Crystal	Symmetry	Functional	Calculated band gap [eV]
Ga7InMg4Te16	P-4	HSE	1.4
AlF2H2N	Cc	vdW-DF3-opt2	5.2